Na2LaYSe4 [P2/m]; MGGAC; calculated smallest direct gap: 2.799 eV